First-principles data

Ga2Al4NP5 in P3m1; PET-OMAD-S (machine-learned potential); lowest optical phonon at the zone centre (negative if imaginary): 47.56 cm⁻¹
Hf2V3N5 in R-3m; MACE-MPA-0 (machine-learned potential); lowest optical phonon at the zone centre (negative if imaginary): 80.77 cm⁻¹
LiGaS2 in P-3m1, (0001) biaxial strain, ε = +3%; PBEsol; lowest optical phonon at the zone centre (negative if imaginary): 125.8 cm⁻¹; mean electronic relative permittivity: 7.561; long-wavelength refractive index (mean over directions): 2.750; birefringence (extraordinary less ordinary index): -0.278
ordered Cd0.5Zn0.5SnO3 in R3; LDA; lowest optical phonon at the zone centre (negative if imaginary): 116.1 cm⁻¹
TaWC2 in P-3m1; PBE; lowest optical phonon at the zone centre (negative if imaginary): 126.5 cm⁻¹
ordered In0.5Ga0.5Se in R3m, (0001) biaxial strain, ε = -1%; PET-MAD-S 1.6+D3(BJ) (machine-learned potential); lowest optical phonon at the zone centre (negative if imaginary): 45.16 cm⁻¹
wurtzite InSb, (0001) biaxial strain, ε = -2%; r2SCAN; lowest optical phonon at the zone centre (negative if imaginary): 30.05 cm⁻¹
BaSr2Hf3O9 in P-3m1; SevenNet-l3i5 (machine-learned potential); lowest optical phonon at the zone centre (negative if imaginary): -97.25 cm⁻¹